Computed values

Crystal & Symmetry & Theory & Width of hyperbolic range [eV] & Mean interband ε2 from 800 to 2500 nm \\
\hline
Ag$_{7}$Al$_{3}$ & #25 & DFT (r2SCAN) & 0.00 & 68 \\
BaRhZnIn & #160 & DFT (r2SCAN) & 0.00 & 41 \\
AgGaAl$_{14}$ & #38 & DFT (r2SCAN) & 0.00 & 123 \\
Sc2CuAl3 & P63/mmc & DFT (r2SCAN) & 0.00 & 36 \\
Sr$_{2}$NiPtAl$_{4}$ & #38 & DFT (r2SCAN) & 0.00 & 31 \\
Sr$_{2}$Zn$_{2}$In$_{3}$ & #63 & DFT (r2SCAN) & 0.00 & 32 \\
Ti$_{3}$SiN$_{2}$ & #194 & DFT (r2SCAN) & 0.00 & 58 \\
Ca$_{2}$AuZn$_{4}$Ga$_{3}$ & #115 & DFT (r2SCAN) & 0.00 & 32 \\